α-cristobalite SiO<sub>2</sub>(101) slab with a surface F density of 4.9 atoms/nm², O atom (bonded to C and Al, and to Si of the surface) of intact adsorbed AlMe2(OiPr), surface coverage 0.61 nm⁻² by r2SCAN on r2SCAN+rVV10 geometries → net Bader charge of the oxygen atom in the ground state -1.44 e, Bader charge of O with the core hole (hole charge included) -0.84 e, screening electrons gained by the adsorbate with the core hole (Bader count, which overstates charge transfer) 0.14
hexagonal elemental ruthenium [P6<sub>3</sub>/mmc], Ar–vacancy complex, argon with 12 Ru in its first coordination shell by r2SCAN → net Bader charge of argon -0.16 e, QTAIM atomic basin volume of Ar 13.2 Å^3